Simulation summary

Within r2SCAN, the D022 NbPd3 (1 1 2) surface [#139] is found to have a work function of 4.83 eV. Within r2SCAN, Gd2FeN3 [Immm] is found to have a particle elongation (Gibbs–Wulff construction) of 1.04, a Wulff shape flatness of 1.03, a percentage of total facet area from the dominant form in the equilibrium morphology of 30 %, a weighted surface energy of the Wulff shape of 1.57 J/m2, a formation energy of a 5 nm nanoparticle of -1.135 eV/atom and a sphericity of the equilibrium crystal shape of 0.90. Within r2SCAN+rVV10, against HSE06's band edges, the point defect H_i in K2Au2TiTe4 [#21] is found to have a deepest defect energy level (above the VBM or below the CBM, whichever is closer) of 0.57 eV, a donor CTL below the CB minimum of 0.79 eV, an acceptor ionization energy of 0.57 eV and an E_f(H_i⁺, E_F = E_VBM) of 1.40 eV. Within r2SCAN, BaSn(PO4)2 [#12] is found to have a G of 42 GPa and a Young's modulus of 104 GPa.